the (001) monoclinic CoNiInSb surface [P2₁] (15.3 Å film) was studied in HSE12s+SOC (remark: doubtful: it includes the strain energy of another functional's geometry), where its surface energy per unit area equals 0.13 J/m^2.
Within PBEsol, the (010) monoclinic HgZn₂SSe₂ surface [Cm] (6.0 Å film) is found to have a surface energy per unit area of 0.37 J/m^2.
Within MACE-MPA-0+D3(BJ) (machine-learned potential), the (100) surface of InAl4P2As3 [Imm2] (6.0 Å film) is found to have a surface energy per unit area of 0.89 J/m^2.
Within OFR2, the (100) tetragonal LaRhNiSnAs surface [P4/nmm] (4.3 Å film) (remark: doubtful: it includes the strain energy of another functional's geometry) is found to have a surface energy per unit area of 1.08 J/m^2.